When the Se_{As} defect in K4Na2AsBi [P-6m2] (substituted fraction x = 1/4) is calculated with r2SCAN (remark: doubtful), the total spin magnetic moment of the cell is 0.498 μ_B and the highest spin moment of any atom is 0.015 μ_B.
We ran r2SCAN on V substituting for S in β-GaS [P63/mmc] (1 in 16) (remark: doubtful: the moment doesn't fit the electron count, so bands are partly filled on this k-mesh) and found that its total spin magnetic moment of the cell is 4.625 μ_B and its highest spin moment of any atom is 3.183 μ_B.
When the Ag_{Cd} defect in Cs4CdZnPb2 intermetallic [C2/m] (substituted fraction x = 1/4) is calculated with r²SCAN+rVV10, the total spin magnetic moment of the cell is 1 μ_B and the highest spin moment of any atom is 0.085 μ_B.
We ran r²SCAN+rVV10 on a neutral Pd vacancy (next to 1 Co and 11 Pd) in CoPd8 [I4/mmm] (27-atom cell) (remark: doubtful) and found that its total spin magnetic moment of the cell is 13.47 μ_B.
When the W_{Sb} defect (site 2 of 2) in GST-124 [R3m] (substituted fraction x = 1/8) is calculated with r²SCAN+rVV10, the total spin magnetic moment of the cell is 3 μ_B and the highest spin moment of any atom is 1.985 μ_B.
When the v_{P}[0] defect (next to 4 B) in AlB2P2As [P21] (48-atom host supercell) is calculated with LDA, the total spin magnetic moment of the cell is 0.980 μ_B and the highest spin moment of any atom is 0.100 μ_B.
We ran LDA on S substituting for As (8-fold site) in CsMg4As3 [P4/mmm] (1 in 12) (remark: doubtful) and found that its total spin magnetic moment of the cell is 0.003 μ_B and its highest spin moment of any atom is 0.000 μ_B.
We ran PBEsol on As substituting for Se (next to 2 Cd and 4 Mg) in Mg2Cd4S3Se3 [P2/m] (1 in 6) (remark: doubtful) and found that its total spin magnetic moment of the cell is 0.255 μ_B and its highest spin moment of any atom is 0.064 μ_B.